## elementary step IrH(PF3)4* → Ir(PF3)4* + H* on the Si-terminated (011) surface of IrSi (axes b < a < c)
rev-vdW-DF2 results
remark: the barrier may be too low, as DFT didn't follow the whole path
d_TS(Ir-H), breaking bond: 2.33 Å
magnitude of the imaginary vibrational wavenumber at the saddle point, slab kept rigid: 282 1/cm
Bader charge on the adsorbate in the transition state (net): -0.85 e
ZPE(TS) − ZPE(reactant state): -0.07 eV